DFT results

At the r2SCAN level, In2GaBNP3 (#1) shows a directionally averaged hole effective mass (harmonic mean) of 0.182 m₀, a Voigt–Reuss–Hill shear modulus of 59.50 GPa, a Hill-averaged Young's modulus of 150.0 GPa, an enthalpy of mixing ΔH_mix from the Cm end members Ga3BNP3 and In3BNP3 of -3.761 meV atom⁻¹, a Hill-averaged Poisson ratio of 0.261 and an isotropic aggregate VP of 6.103 km/s. According to r2SCAN+D3(BJ), a (11-20)-oriented AuGaS2 surface (#166) (3.6 Å slab) has a γ_surf of 0.27 J/m2. At the HSE06 level, a (100)-oriented Ag2Al surface (#15) (7.1 Å slab) shows a near-Fermi-level density of states (DOS, window half-width ≈ 0.2 eV) of 0.226 states/eV per atom. At the PBEsol level, neutral V(O) (next to 4 Nd) in pyrochlore Nd2Pt2O7 (simulation box of 44 atoms) shows a mean radial displacement of the defect's first coordination shell (positive outward) of 0.002 angstrom and a largest host-atom relaxation distance of 0.079 angstrom. According to BEEF-vdW, a (111)-oriented L12 VPd3 surface (4.4 Å slab) has a near-Fermi-level density of states (DOS, window half-width ≈ 0.2 eV) of 1.154 states/eV per atom, a spin polarization near EF of 45.75 % and a maximum local spin moment of 1.746 μB. According to r2SCAN+rVV10, neutral V(Cl) (site 1 of 2) in Cs2NiCl5 (#107) (simulation box of 32 atoms) has a calculated largest energy gap near the Fermi level of 0.435 eV and a calculated ε(lowest unoccupied) − ε(highest occupied) of 0.000 eV. According to mBEEF, a (100)-oriented SrTe2 surface (#140) (3.5 Å slab) has an E_vac − E_CBM of 3.74 eV. At the HISS level, a (010) film of CrIrNi (about 8 Å thick (on the ordered crystal's own axes), with V for the outermost Cr) shows a calculated VBM–CBM gap of 0.00 eV. At the PBEsol level, a (10-10)-oriented Fe2Rh3Cu surface (#164) (3.6 Å slab) shows a calculated VBM–CBM gap of 0.00 eV. At the HSE06 level, Cu2ZnTiS4 (#31) shows an a-axis lattice constant of 7.569 angstrom, a lattice constant b of 6.515 angstrom, a length of lattice vector c of 6.235 angstrom, a volumetric mass density of 3.981 g/cm^3, a mean NN distance of 2.292 angstrom and an avg. distance from Ti to its 4 NNs of 2.275 angstrom. According to PBEsol+SOC, Co substituting for Pt (site 1 of 3) in BaPt2P3 (P21/c) (1 in 8) (remark: doubtful: the moment doesn't fit the electron count, so bands are partly filled on this k-mesh) has a total spin magnetic moment of the cell of 0.613 μB, a maximum local spin moment of 0.413 μB and a largest magnitude of the atomic orbital moment μL of 0.029 μB. According to PBEsol, Ni(Al) (4-fold site) in θ-aluminum(III) oxide (sublattice concentration 1/16) has a total spin magnetic moment of the cell of 3 μB and a maximum local spin moment of 1.787 μB. According to r2SCAN, HfMoFe4 (F-43m) has a near-Fermi-level density of states (DOS, window half-width ≈ 0.4 eV) of 0.764 states/eV per atom, a spin polarization near EF of 40.67 % and a maximum local spin moment of 2.588 μB. According to LDA, a 2D sheet of strontium diiodide (#166) (1-layer-thick film) has an effective mass of electrons of 0.57 m₀. According to HSE06, Ag3Te2 (#113) has a near-Fermi-level density of states (DOS, window half-width ≈ 0.2 eV) of 0.684 states/eV per atom. According to PBEsol, Ti2PtSi2 (P4/mbm) has a near-Fermi-level density of states (DOS, window half-width ≈ 0.4 eV) of 0.602 states/eV per atom. According to r2SCAN+SOC, a (100)-oriented Pd3S surface (#63) (3.7 Å slab) has a near-Fermi-level density of states (DOS, window half-width ≈ 0.2 eV) of 0.915 states/eV per atom. According to LDA, Hf2Ta3 (#12) has a near-Fermi-level density of states (DOS, window half-width ≈ 0.2 eV) of 1.251 states/eV per atom. At the PBEsol level, neutral V(C) in Ti2GaC (#166) (simulation box of 28 atoms) shows a near-Fermi-level density of states (DOS, window half-width ≈ 0.4 eV) of 0.533 states/eV per atom. According to r2SCAN, Na(Y) in beta-YPS (#12) (sublattice concentration 1/6) has a total spin magnetic moment of the cell of 2 μB and a maximum local spin moment of 0.296 μB. According to r2SCAN, Sn(As) in CsZnAs (#12) (sublattice concentration 1/12) has a substitution energy of 1.69 eV. At the SCAN+rVV10 level, TaCr2S6 (P-31m) shows a net spin moment of 0.57 μ_B/atom. At the PET-OMat-S (machine-learned potential) level, ordered Si0.5Ge0.5C (#8) shows an enthalpy of mixing ΔH_mix from the P63mc end members SiC and GeC of 6.907 meV atom⁻¹. According to r2SCAN, C substituting for N (site 4 of 4) in Ti5Ta3N4 (P4mm) (1 in 16) (remark: doubtful: the cells may differ in a second way, such as a distortion that only some of them made, so their differences needn't come from the stated change) has a substitution energy of 1.30 eV.